DFT results

[r2SCAN+U] MnZrF8 in C2, #5 (remark: the magnetic order is undecided): magnetization M = 0.3 μB/atom
[r²SCAN] corundum-type In2O3 in R-3c, #167: magnetization M = 0.0 μB/atom
[r²SCAN] Mn4Os2Zn2C in P4/mmm, #123: magnetization M = 1.4 μB/atom
[r²SCAN] Sr2CuO3 in Immm, #71: magnetization M = 0.0 μB/atom
[r2SCAN+rVV10] RhP in Pbca, #61: magnetization M = 0.0 μB/atom
[HSE06] Cu4VO4 in Immm: magnetization M = 0.0 μB/atom
[r²SCAN] ZrTi2N4 in Pnma: magnetization M = 0.0 μB/atom
[r²SCAN] HfZn2 in P63/mmc: magnetization M = 0.0 μB/atom
[r2SCAN+rVV10] Hf2GeAs3 in P-4m2, #115: magnetization M = 0.0 μB/atom
[LDA] ZrTiVMn3 in P63mc, #186: magnetization M = 0.0 μB/atom
[r²SCAN] Sc5C2 in P63/mmc, #194 (remark: the magnetic order is undecided): magnetization M = 0.1 μB/atom
[r²SCAN] SrLaAlTcO6 in P2/m, #10: magnetization M = 0.0 μB/atom
[r2SCAN+rVV10] Ca2SnS4 in I-42d, #122: magnetization M = 0.0 μB/atom
[r2SCAN+rVV10] LaAu3S3 in P2/c: magnetization M = 0.0 μB/atom
[r²SCAN] SrCu2F6 in P21/c, #14: magnetization M = 0.0 μB/atom
[HSE06] Mg3IrO6 in Ia-3, #206: magnetization M = 0.0 μB/atom
[r²SCAN] AgAsSe2 in R-3m: magnetization M = 0.0 μB/atom
[r²SCAN] PtHg in P4/n, #85: magnetization M = 0.0 μB/atom
[r²SCAN] MoB2O6 in Pmn21, #31: magnetization M = 0.0 μB/atom
[r²SCAN] CdBe2O3 in P61, #169: magnetization M = 0.0 μB/atom
[r²SCAN] AlSbO4 in R32, #155: magnetization M = 0.0 μB/atom
[r2SCAN+U] NiPtGeO5 in P21/c: magnetization M = 0.0 μB/atom
[r2SCAN+U] Cu2NiO3 in C2: magnetization M = 0.0 μB/atom
[r2SCAN+rVV10] MgNb2RuSe6 in P63/mcm: magnetization M = 0.0 μB/atom
[r²SCAN] Fe3GaN4 in I-42m, #121: magnetization M = 0.0 μB/atom
[r2SCAN+U] LiMgTiSbO6 in R3, #146: magnetization M = 0.0 μB/atom
[r²SCAN] Cu2Be2O5 in Pm, #6 (remark: the magnetic order is undecided): magnetization M = 0.0 μB/atom
[r2SCAN+rVV10] LiBa4GaSb4 in I222: magnetization M = 0.0 μB/atom
[r²SCAN] SrSc2TiS6 in P212121, #19: magnetization M = 0.0 μB/atom
[r²SCAN] Ti3P-type Nb3Si in P42/n: magnetization M = 0.0 μB/atom
[r²SCAN] Fe3Al2Ge in P63/mmc, #194: magnetization M = 0.0 μB/atom
[r²SCAN] BaPdSc2O6 in I4/mmm, #139: magnetization M = 0.0 μB/atom